Ag2S2Se2SiZn (space group C2) was studied in MACE-MPA-0 (machine-learned potential), where its Debye characteristic temperature from elastic data equals 216.5 K. ordered InAs0.25P0.75 (space group Cm) was studied in SevenNet-0 (machine-learned potential), where its Debye characteristic temperature from elastic data equals 255.4 K. Within HSE12s, W2IrCo (space group I4/mmm) is found to have a Debye characteristic temperature from elastic data of 426.3 K. Al6NbPt3Ta2 (space group Cmmm) was studied in PET-OMat-S (machine-learned potential), where its Debye characteristic temperature from elastic data equals 304.0 K.